Compound & Space group & System & Functional & Remark & Result \\
\hline
Na5Nd4Ge4O16F & #82 & - & DFT-r2SCAN & - & largest shear thickness coupling k2 0.4 %; largest clamped film e31f 0.23 C/m²; largest harvesting figure 0.4 GPa \\
AlOCl & #29 & at a temperature of 300 K & r²SCAN+rVV10 & - & median speed (heat carriers along the best direction) 3.3 km/s; median lifetime (heat carriers along the best direction) 2.5 ps \\
InGa2As3 & #9 & - & r²SCAN+rVV10 & - & vibrational free energy (50 K) 31 meV/atom; vibrational free energy (100 K) 27 meV/atom; vibrational free energy (200 K) 7 meV/atom; vibrational free energy (298 K) -24 meV/atom; vibrational free energy (600 K) -160 meV/atom; vibrational free energy (1000 K) -400 meV/atom \\
BaAl4Se7 & #7 & - & DFT-r2SCAN & signs depend on the cell's orientation & second-harmonic coefficient (d33) 11.1 pm/V; second-harmonic coefficient (d32) -6.23 pm/V; second-harmonic coefficient (d31) -5.94 pm/V; second-harmonic coefficient (d11) -5.22 pm/V; second-harmonic coefficient (d13) 3.64 pm/V; second-harmonic coefficient (d12) 0.83 pm/V \\
BaSrPdO3 & #12 & - & DFT-r2SCAN & - & vibrational free energy (50 K) 44 meV/atom; vibrational free energy (100 K) 41 meV/atom; vibrational free energy (200 K) 26 meV/atom; vibrational free energy (298 K) 2 meV/atom; vibrational free energy (600 K) -114 meV/atom; vibrational free energy (1000 K) -325 meV/atom \\
Ba2ZnSbAs & #11 & - & r²SCAN+rVV10 & - & rms displacement at 298 K (Sb, a) 0.125 Å; rms displacement at 298 K (Sb, b) 0.099 Å; rms displacement at 298 K (Sb, c) 0.129 Å; rms displacement at 298 K (As, a) 0.120 Å; rms displacement at 298 K (As, b) 0.108 Å; rms displacement at 298 K (As, c) 0.121 Å \\
In2AlP3 & #119 & mobile electrons & r²SCAN with spin–orbit coupling & - & Seebeck coefficient at 300 K (doping 1e+18 per cm³) -273 μV/K; Seebeck coefficient at 300 K (doping 1e+19 per cm³) -144 μV/K; Seebeck coefficient at 300 K (doping 1e+20 per cm³) -100 μV/K; Seebeck coefficient at 300 K (doping 1e+21 per cm³) -47 μV/K \\
ZnInGaSeS3 & #1 & - & DFT-r2SCAN & signs depend on the cell's orientation & second-harmonic coefficient (d14) -20.4 pm/V; second-harmonic coefficient (d31) 4.02 pm/V; second-harmonic coefficient (d32) -3.44 pm/V; second-harmonic coefficient (d23) -2.25 pm/V; second-harmonic coefficient (d22) -1.81 pm/V; second-harmonic coefficient (d33) -1.34 pm/V \\